formula; space group; experimental value; functional; heat of formation [eV/atom]
Na3LiC2O6; Cm, #8; -; DFT (PBEsol); -1.8
In3Sb3SeS8; Cm, #8; -; MACE-MPA-0+D3(BJ) (machine-learned potential); -0.5
WTe2; Pmn21; formation enthalpy = -38 kJ/mol (single crystal, 298.15 K, fluorine combustion calorimetry); rev-vdW-DF2; -0.1
ScVGe4; F222, #22; -; DFT (PBE); -0.3